{"formula": "triclinic ordered Al₀.₅Ga₀.₅PTe₂Se₂", "sg": "P1", "case": "+0.5% uniaxial strain along [100]", "xc": "hybrid DFT (HSE06)", "conduction-band effective mass [m_0]": 0.61}
{"formula": "tetragonal Zn₄PbSSe₄", "sg": "I-4m2", "xc": "DFT (r2SCAN)", "conduction-band effective mass [m_0]": 0.60}